Simulation summary

Crystal, Space group, Case, Functional, Surface energy [J/m²]
Nb3Al2C(100) surface, P4132, "top layer Nb, then Al", r2SCAN meta-GGA, 2.77
La2Ni3(010) surface, Cmce, "top layer La, then Ni", r2SCAN meta-GGA, 0.80
SrLaMgTaO6(010) surface, Pc, "top layer 2 O, then SrMgTaO", r2SCAN meta-GGA, 1.38
Ba3Fe2PtO9, C2/m, "(20-1) surface, ending in half a plane of BaO over FeO2, BaO and PtO2", r2SCAN meta-GGA, 0.98
thallium bismuth ditelluride (TlBiTe2), R-3m, "(10-11) surface plane, top layer half a layer of Tl, then Te", r2SCAN+rVV10, 0.43
RbPSe6(110) surface, Pca21, "top layer RbSe, then 2 Se", r2SCAN+rVV10, 0.31
ordered MgSe0.5S0.5(10-11) surface, R-3m, "top layer half a layer of Se, then Mg", r2SCAN meta-GGA, 0.68
CaFe2O4, Pnma, "(001) surface, ending in O over O and Ca", r2SCAN+U, 1.35
Cu3PSe2S2(110) surface, Pmn21, "top layer Cu, then Se", r2SCAN meta-GGA, 0.20
clinopyroxene CaFeGe2O6(010) surface, -, "top layer 2 O, then Ca", r2SCAN+U, 0.85
RbTiBr3(010) surface, P-1, "top layer RbBr, then 2 Br", r2SCAN+U+rVV10, 0.18
δ-YPS(100) surface, Pnma, "top layer 2 O, then Si", r2SCAN meta-GGA, 1.07
double perovskite Sr2LuIrO6(010) surface, -, "top layer O, then O", r2SCAN meta-GGA, 1.52
rhombohedral diantimony triselenide(01-111) surface, -, "top layer Se (out of SbSe), then Sb (out of SbSe) and Se", r2SCAN+rVV10, 0.27
K2InCl5·H2O, Pnma, "(210) surface, ending in H over KClO", r2SCAN meta-GGA, 0.12
βII-lithium zinc orthosilicate(110) surface, -, "top layer Zn, then O", r2SCAN meta-GGA, 0.85